First-principles data

According to transition-state theory on rev-vdW-DF2//r2SCAN+rVV10 (no better than guessing on published processes), the initial uptake of dichlorobis(cyclopentadienyl)hafnium with no inhibitor on H/Si(100)-(2×1) (1 H per dimer atom) vs a-SiO2 (OH density 4.1 nm⁻²) (precursor partial pressure 10 Pa) (remark: this method missed its lab check on sticking probabilities; first steps on ideal surfaces, not a film's selectivity; one patch of a glass that a learned potential made; the limits are for a further step that takes 1 s or no time; the reference surface relaxed to a lower form; the slab has a lower form; this approach missed its lab check on selectivity; uptake on SiO2 may be too low) has a decadic logarithm of the rate of uptake on H-terminated Si normalised to that on SiO2 (lower bound, 150 °C) of -19.9, a decadic logarithm of the rate of uptake on H-terminated Si normalised to that on SiO2 (lower bound, 250 °C) of -15.8, a decadic logarithm of the rate of uptake on H-terminated Si normalised to that on SiO2 (lower bound, 350 °C) of -13.0, an upper-bound log10 relative uptake rate on H-passivated Si with respect to SiO2 at 150 °C of -11.2, an upper-bound log10 relative uptake rate on H-passivated Si with respect to SiO2 at 250 °C of -8.7 and an upper-bound log10 relative uptake rate on H-passivated Si with respect to SiO2 at 350 °C of -7.0.